DFT results

Sc-Mn-Al compound ScMn<sub>2</sub>Al<sub>5</sub> (I4/mmm), Al<sub>Sc</sub>[0], 32-atom supercell
functional: r2SCAN
average outward displacement of the defect's nearest neighbors: -0.023 Å
displacement d<sub>max</sub> of the most displaced host atom: 0.072 Å